- Na2Eu(CO3)F3 (Pbca): r2SCAN separation of the two highest valence bands in the VBM spin channel 0.00 eV, absolute VBM↑–VBM↓ separation 0.19 eV
- K6BaO4 (P6_3mc, no. 186): r2SCAN conduction-band density-of-states effective mass 0.54 mₑ, NC (300 K) 9.9e+18 cm⁻³, E_CB2 − E_CB1 1.79 eV, effective mass (holes) 12 mₑ, m*_DOS,h 23 mₑ, hole effective density of states (Nv) at 300 K 2.8e+21 cm⁻³
- Zr2TiAl3 (P6_3/mmc, no. 194): r2SCAN abs(CQ) for Ti 20.6 MHz, highest pure quadrupole resonance frequency of titanium 4.41 MHz, electric field gradient Vzz at Al -2.23 ×10²¹ V/m², electric field gradient asymmetry η at the aluminum nucleus 0.43, abs(CQ) for Al 7.91 MHz, highest pure quadrupole resonance frequency of aluminum 2.30 MHz
- CsCuCoBr5 (P-1, no. 2): r2SCAN+U+rVV10 Curie-Weiss temperature θCW -58 K